Calculated properties

KAgHfF6 (P312, #149) was studied in HSE06, where its calculated VBM–CBM gap equals 5.36 eV.